DFT results

1. layered hexagonal AlN co-doped with 16.7 cat% Zn and 16.7 cat% Hf, held flat, epitaxial constraint: wurtzite-phase (0001), biaxial strain 0%, single quasirandom configuration, Al32Zn8Hf8N48: r2SCAN (remark: not checked against measurements) energy difference from the wurtzite film, E − E_film(wurtzite) 321.7 meV per formula unit